* HfZr₂NiCu₂Al₃ (Amm2, No. 38): r2SCAN ħω_p 2.40 eV, root-mean-square Fermi velocity 2.82 ×10⁵ m/s, resistivity–mean free path product (ρλ) 26.3 ×10⁻¹⁶ Ω m², ωp,min 1.48 eV, maximum plasma energy ħω_p 3.55 eV, best-axis ρλ 12.9 ×10⁻¹⁶ Ω m²
* BaCa(HPO4)2 (P21/c): r2SCAN shifted to the HSE06 gap optical absorption edge at 1 μm⁻¹ (direct transitions only) 8.16 eV, computed absorption edge offset above Eg 0.85 eV, optical absorption edge at 10 μm⁻¹ (direct transitions only) 8.50 eV, direct-transition absorption coefficient α(589 nm) 0.00 per μm, η_max of an ideal 0.5 μm thick solar cell (direct transitions only) 0.0 %
* Ru₄Al₁₃ (C2/m, No. 12): r2SCAN ratio of bulk modulus to shear modulus 1.63, longitudinal wave velocity 7.32 km/s, transverse speed of sound 4.25 km/s, average sound speed v_avg 4.72 km/s, T_Debye 565 K, amorphous limit of the lattice thermal conductivity 1.4 W m⁻¹ K⁻¹
* V3O5F (P-1): r2SCAN+U Vzz(F) -7.95 ×10²¹ V/m², asymmetry parameter of the electric field gradient at F 0.57
* Sr2InVO6 (Fm-3m): r2SCAN 2p-projected electron count per O site in the occupied bands 5.0, centroid of the occupied O 2p PDOS (E_VBM = 0) -2.12 eV
* TlSr(CO3)2 (C2/c): r2SCAN Tl 6s projected DOS at the Fermi level (states/eV per Tl atom) 0.49, Tl 6p projected DOS at the Fermi level (states/eV per Tl atom) 0.019, Sr 4d projected DOS at the Fermi level (states/eV per Sr atom) 0.021, C 2p projected DOS at the Fermi level (states/eV per C atom) 0.016, O 2p projected DOS at the Fermi level (states/eV per O atom) 0.085
* IrCu2Zn (P4/mmm): r2SCAN V/N 13 A^3/atom
* CuZnSe₂ (Pmn2₁, No. 31): r2SCAN ρλ along the worst axis 27.2 ×10⁻¹⁶ Ω m²
* Zr2TiNiPd3As4 (Pm): r2SCAN Zr 4d projected DOS at the Fermi level (states/eV per Zr atom) 0.16, Ti 3d projected DOS at the Fermi level (states/eV per Ti atom) 0.26, Ni 3d projected DOS at the Fermi level (states/eV per Ni atom) 0.12, Pd 4d projected DOS at the Fermi level (states/eV per Pd atom) 0.065, As 4s projected DOS at the Fermi level (states/eV per As atom) 0.003, As 4p projected DOS at the Fermi level (states/eV per As atom) 0.064
* LaAuSi (P6₃/mmc, No. 194): r2SCAN B0 95 GPa
* CaNi₃PdB (P6/mmm, No. 191): r2SCAN spectral extent of optical hyperbolicity 0.00 eV, average interband ε₂ between 800 and 2500 nm 38
* Cs₃SrCr₂Br₉ (P3̄m1, No. 164): r2SCAN+U+rVV10 minimum Cr–Br interatomic distance 2.63 Å, minimum Sr–Br interatomic distance 2.94 Å, minimum Cs–Br interatomic distance 3.83 Å